Simulation summary

Ge2NiPt (Pmc2_1)
functional: r2SCAN
density of states within about 0.4 eV of the Fermi level: 0.296 states/eV per atom

HfPdSi4TiZr (Pm), m/n superlattice, m = 1, n = 1
functional: PBEsol
volume: 15.7 Å³ per atom